Simulation summary

compound	space group	functional	result
Sc-Pd-In compound Sc3Pd2In	P4/mmm, #123	r2SCAN meta-GGA	avg. Bader vol. (Sc) 11.6 Å3; avg. Bader vol. (Pd) 25.7 Å3; avg. Bader vol. (In) 30.2 Å3
Ta-Ru-Zn compound TaRu2Zn	P4/mmm, #123	r2SCAN meta-GGA	nearest-neighbour Ru–Zn distance 2.64 Å; nearest-neighbour Ta–Ru distance 2.68 Å
Na2Ag3Cl8	C2/m	HSE06 hybrid DFT	calculated direct band gap 0.53 eV
La2Pd4As3P	P-4m2, #115	r2SCAN meta-GGA	L* value 72; a* value -1; CIE 1976 b* coordinate -2; chroma C* 2
La2MoO6	P21/c	r2SCAN meta-GGA	distance to the convex hull 92 meV atom⁻¹; cohesive energy 6.48 eV atom⁻¹; ρ_calc 5.78 g cm⁻³
luzonite Ga3AlAs4	-	r2SCAN meta-GGA	single-crystal elastic constant C11 117 GPa; single-crystal elastic constant C12 51.4 GPa; single-crystal elastic constant C44 59.6 GPa
La7Zn	Fm-3m	r2SCAN meta-GGA	DOS(EF) 1.05 per eV per atom
Cu6AuSi2	C2/m	r2SCAN meta-GGA	C_abs/V of a small sphere in water (400–700 nm) 17 μm²/μm³; C_abs/V of a small sphere in water (700–1350 nm) 5.4 μm²/μm³
Ca-Sc-Al compound Ca3ScAl8	R3m, #160	r2SCAN meta-GGA	average volume per atom 20.3 Å³ per atom
Hf-Nb compound HfNb3	Cmcm, #63	r2SCAN meta-GGA	reflectance dip wavelength 460 nm; reflectance at the dip 49 %
Y-Mg-Al compound Y4MgAl12	Im-3m, #229	r2SCAN meta-GGA	real part ε1 of the complex permittivity for 633 nm light -6.6; imaginary part of the dielectric function at 633 nm 29
La-Ir-Au-Sn compound LaIrAuSn2	P4/nmm, #129	r2SCAN meta-GGA	ρ × λ (worst axis) 26.8 ×10⁻¹⁶ Ω m²
Y-Co-Cu-Ga compound Y2CoCu3Ga4	P-4m2, #115	r2SCAN meta-GGA	DOS(EF) 0.40 per eV per atom
Ca-Au-Bi compound CaAuBi	F-43m, #216	r2SCAN+rVV10	L* value 75; a* value 2; CIE 1976 b* coordinate -4; chroma C* 5
C17H15N3O3	Cc, #9	r2SCAN + spin-orbit coupling	spin splitting ΔEVB 0.00 meV; spin-orbit-induced spin splitting in the conduction band 0.00 meV
Cs2SrCaF6	P4/mmm	r2SCAN meta-GGA	formation energy -3.70 eV atom⁻¹